First-principles data

crystal & system & theory & remark & result \\
\hline
gaseous Co(CO)2(NO)(SMe2) & name: dicarbonyl(dimethyl sulfide)(nitrosyl)cobalt & G0W0@ωB97X-D3(BJ)//ωB97X-D3(BJ) & not checked against measurements; spin-contaminated & binding energy of occupied level 37 (counted from the highest, with levels of like energy grouped) 25.8 eV; binding energy of occupied level 38 (counted from the highest, with levels of like energy grouped) 34.6 eV; binding energy of occupied level 39 (counted from the highest, with levels of like energy grouped) 35.1 eV \\
gaseous Co(iPr-amd)2 & name: bis(N,N'-diisopropylacetamidinato)cobalt & G0W0@ωB97X-D3(BJ)//ωB97X-D3(BJ) & not checked against measurements & binding energy of occupied level 37 (counted from the highest, with levels of like energy grouped) 16.0 eV; binding energy of occupied level 38 (counted from the highest, with levels of like energy grouped) 16.4 eV; binding energy of occupied level 39 (counted from the highest, with levels of like energy grouped) 17.1 eV; binding energy of occupied level 40 (counted from the highest, with levels of like energy grouped) 18.5 eV; binding energy of occupied level 41 (counted from the highest, with levels of like energy grouped) 19.8 eV; binding energy of occupied level 42 (counted from the highest, with levels of like energy grouped) 22.0 eV \\